DFT results

cubic RbCrBr<sub>3</sub> (space group Pm-3m, #221) by PBE → theoretical density 4.17 g/cm³, ΔE vs. competing phases 70 meV per atom, cohesive energy E<sub>c</sub> 2.91 eV/atom, N(E<sub>F</sub>) 0.18 per eV per atom
BaNa2GeTe4 (space group I-42m, no. 121) by r2SCAN+rVV10 → enthalpy of formation -1.0 eV/atom
C14 TaV<sub>2</sub> by r2SCAN → total magnetic moment per atom 0.0 μB/atom
tetragonal UNpSe<sub>5</sub> (space group P4<sub>2</sub>mc, #105) by PBE → calculated bandgap 0.0 eV
tetragonal CuGaCl<sub>4</sub> (space group P-42c, #112) by HSE06 → total magnetic moment per atom 0.0 μB/atom
H3Cl3O2 (space group Cm) by rev-vdW-DF2 → theoretical density 1.47 g/cm³, ΔE vs. competing phases 102 meV per atom
Cs5Cd2Tl11 (space group Cm) by r2SCAN+rVV10 → cell volume per atom 38 Å3/atom
tetragonal Mg<sub>3</sub>Ni<sub>5</sub>Ga<sub>2</sub>H<sub>3</sub> (space group P4/mmm, #123) by r2SCAN → cell volume per atom 11 Å3/atom
tetragonal LaPt<sub>2</sub>Be<sub>2</sub> (space group I4/mmm, #139) by r2SCAN → cell volume per atom 17 Å3/atom
cubic TiFeNiGa (space group F-43m, #216) by r2SCAN → total magnetic moment per atom 0.0 μB/atom
rhombohedral Ca<sub>3</sub>SnTe<sub>4</sub> (space group R-3m, #166) by r2SCAN → cell volume per atom 33 Å3/atom
CaMgAl4 (space group P63mc) by r2SCAN → calculated bandgap 0.0 eV
rhombohedral BiBO<sub>3</sub> (space group R3, #146) by r2SCAN+rVV10 → theoretical density 6.82 g/cm³, cohesive energy E<sub>c</sub> 5.43 eV/atom
tetragonal TiCuGeAs (space group P4/nmm, #129) by PBE → total magnetic moment per atom 0.0 μB/atom
beta-RbCrCl<sub>3</sub> (space group C2/m, #12) by PBE → enthalpy of formation -1.4 eV/atom
monoclinic PdRe<sub>2</sub>O<sub>8</sub> (space group C2/m, #12) by r2SCAN+rVV10 → enthalpy of formation -1.4 eV/atom